Compound; Space group; System; Functional; Result
Ag3In2Ge; P6/mmm; -; HISS; average DOS within approximately ±0.2 eV of the Fermi level 0.348 states/eV per atom
Pb3SnSe4; R-3m; -1% biaxial strain in the (0001) plane; PBEsol; "energy relative to the unstrained structure 1.309 meV/atom; ⟨σ_∥⟩ (tension positive) -0.757 GPa"
MgHf3C; Pm-3m; -; LDA; cell volume per atom 17.7 A^3/atom
LiRuCl6; #2; -; HSE06; largest local spin magnetic moment μ_spin 2.046 μB
YSc2InN; #123; -; BEEF-vdW; average DOS within approximately ±0.2 eV of the Fermi level 0.508 states/eV per atom
Hf2GaN; #160; under an applied pressure of 10 GPa; r2SCAN; "phonon-limited in-plane resistivity ρ_ab at room temperature 17.14 μΩ·cm; c-axis resistivity due to electron-phonon scattering at room temperature 32.34 μΩ·cm; electron-phonon mass enhancement parameter λ 0.354; mean free path of electrons at room temperature 8.000 nm"
TaW3Nb2; #35; -; PBEsol; computed bandgap 0.00 eV
zincblende GaAs; -; -; PBEsol; Γ-point frequency of the computational cell's topmost phonon branch 262.8 1/cm
VAu4; #12; -; PBEsol; average nearest-neighbor distance at the 12-coordinate V site 2.837 angstrom
CuAuSn; #139; uniaxial strain ε = +4.5% along [110]; HSE06; lowest zone-center optical phonon frequency (negative if imaginary) 31.53 1/cm
SbN2Se2; #12; -; PBEsol+D3(BJ); average DOS within approximately ±0.4 eV of the Fermi level 0.297 states/eV per atom
Hf5Zn; P-62m; -; OFR2; average DOS within approximately ±0.2 eV of the Fermi level 0.740 states/eV per atom